Simulation summary

Q: What does DFT (LDA) give for a (010) slab of Hg4CdSeTe4 (Imm2, orthorhombic) (d_slab = 9.1 Å) (remark: doubtful: it includes the strain energy of another functional's geometry)?
A: The E_surf is 0.3 J m⁻².

Q: What does PET-OMat-S (machine-learned potential) give for a (010) slab of Cu2AsSe2S (Cmc21, orthorhombic) (d_slab = 3.7 Å)?
A: The E_surf is 0.1 J m⁻².

Q: What does MACE-MPA-0 (machine-learned potential) give for the (010) surface of Ba2SnGe (Amm2) (7.7 Å film)?
A: The E_surf is 0.6 J m⁻².

Task: estimate the DFT (r2SCAN) result for a (100) slab of Ga2WHf2 (P4/mbm, tetragonal) (d_slab = 6.9 Å).
Answer: E_surf 2.5 J m⁻²

Q: What does hybrid DFT (HSE06) give for a (001) slab of WTa2C3 (I4/mmm, tetragonal) (d_slab = 13.2 Å) (remark: doubtful: it includes the strain energy of another functional's geometry)?
A: The E_surf is 1.4 J m⁻².

Task: estimate the DFT (LDA) result for a (100) slab of Os2PuSi2 (I4/mmm, tetragonal) (d_slab = 6.1 Å) (remark: doubtful: it includes the strain energy of another functional's geometry).
Answer: E_surf 2.6 J m⁻²

Task: estimate the DFT-PBEsol result for a (10-10) slab of Sn4Pb2S3Se3 (P-3m1, trigonal) (d_slab = 3.6 Å).
Answer: E_surf 0.4 J m⁻²

Q: What does DFT (r2SCAN) give for the (010) surface of LiCdInSe3 (Cm) (10.5 Å film)?
A: The E_surf is 0.4 J m⁻².

Q: What does DFT-PBEsol give for the (100) surface of PdAg3 (Pmmn) (7.0 Å film)?
A: The E_surf is 1.1 J m⁻².

Task: estimate the DFT-PBEsol result for the (001) surface of PtPS (P213) (5.8 Å film).
Answer: E_surf 0.3 J m⁻²

Task: estimate the SevenNet-l3i5 (machine-learned potential) result for the (10-11) surface of Ca4Se3 (R-3m) (10.6 Å film).
Answer: E_surf 0.7 J m⁻²

Task: estimate the DFT (r2SCAN) result for the (100) surface of ScZrTi2P2 (I4mm) (5.5 Å film).
Answer: E_surf 2.0 J m⁻²

Q: What does r2SCAN+D3(BJ)-ATM+SOC give for a (10-10) slab of Rh5W (P-62m, hexagonal) (d_slab = 8.1 Å) (remark: doubtful: it includes the strain energy of another functional's geometry)?
A: The E_surf is 3.1 J m⁻².

As measured, Ti (phase not stated) has a mean surface energy of 1.7 J/m² (high temperature, printed temperature unit doubtful).
Task: estimate the HSE12s result for the (11-20) surface of Ti (R-3m) (4.3 Å film) (remark: doubtful: it includes the strain energy of another functional's geometry).
Answer: E_surf 2.1 J m⁻²

Task: estimate the PBEsol+D3(BJ) result for a (11-20) slab of trigonal potassium hexahydridosilicate (d_slab = 10.6 Å) (remark: doubtful: it includes the strain energy of another functional's geometry).
Answer: E_surf 0.6 J m⁻²

Task: estimate the DFT-PBEsol result for the (100) surface of CaPd4Bi2 (P42/mnm) (8.0 Å film).
Answer: E_surf 0.9 J m⁻²

Task: estimate the HSE03 result for a (001) slab of Hf2Cr2C3 (C2/m, monoclinic) (d_slab = 4.8 Å) (remark: doubtful: it includes the strain energy of another functional's geometry).
Answer: E_surf 1.9 J m⁻²

Q: What does HSEsol give for a (0001) slab of In2Au2Ni3 (R-3m, rhombohedral) (d_slab = 6.7 Å) (remark: doubtful: it includes the strain energy of another functional's geometry)?
A: The E_surf is 1.3 J m⁻².

Task: estimate the hybrid DFT (HSE06) result for a (010) slab of Ga3In2N3As2 (Cm, monoclinic) (d_slab = 3.6 Å) (remark: doubtful: it includes the strain energy of another functional's geometry).
Answer: E_surf 0.4 J m⁻²

Task: estimate the DFT (LDA) result for a (10-10) slab of InAg2ScO4 (P-3m1, trigonal) (d_slab = 11.2 Å) (remark: doubtful: it includes the strain energy of another functional's geometry).
Answer: E_surf 1.0 J m⁻²

Q: What does DFT (r2SCAN) give for the (100) surface of Sn4PSe3 (I4/mmm) (14.5 Å film)?
A: The E_surf is 0.2 J m⁻².

Experimentally, ZrO2 (monoclinic, P21/c) has a mean surface energy of 1.9 J/m² (surface enthalpy, derived from calorimetric data).
Task: estimate the rigid-ion Morse (force field) result for a (110) slab of anatase-type zirconium dioxide (d_slab = 7.1 Å).
Answer: E_surf 2.7 J m⁻²

Q: What does EAM (force field) give for a (100) slab of Ag2Au5Pd2 (C2/m, monoclinic) (d_slab = 8.5 Å)?
A: The E_surf is 1.4 J m⁻².

Task: estimate the DFT-PBEsol result for a (11-20) slab of Al2InP2Sb (P3m1, trigonal) (d_slab = 8.1 Å).
Answer: E_surf 0.5 J m⁻²